Calculated properties

When U2Cu4As5 [No. 139] is calculated with LDA, the magnetic moment per atom is 0.30 Bohr magnetons per atom. We ran BLYP on the (100) surface of ZrWCoSi2 [No. 119] (5.6 Å film) and found that its magnetic moment per atom is 0.07 Bohr magnetons per atom. When Fe4Pd2Pt3 [No. 42] is calculated with HSE06 (remark: doubtful: the cells may differ in a second way, such as a distortion that only some of them made, so their differences needn't come from the stated change), the magnetic moment per atom is 1.72 Bohr magnetons per atom. We ran r2SCAN on the (110) surface of IrNi3 [P4/mmm] (11.0 Å film) and found that its magnetic moment per atom is 0.78 Bohr magnetons per atom. When the (001) surface of NiCu [C2/m] (7.7 Å film) is calculated with r2SCAN, the magnetic moment per atom is 0.23 Bohr magnetons per atom. We ran vdW-DF2 on the (110) surface of TiFeIrGa [F-43m] (4.2 Å film) and found that its magnetic moment per atom is 0.26 Bohr magnetons per atom. When Ni2Co8Pt [No. 12] is calculated with HSE06 (remark: doubtful: the run may have ended in a false, metastable or unconverged electronic or spin state), the magnetic moment per atom is 1.62 Bohr magnetons per atom. When the (10-10) surface of Mg2FeGa3 [No. 194] (13.5 Å film) is calculated with HSE03, the magnetic moment per atom is 0.38 Bohr magnetons per atom.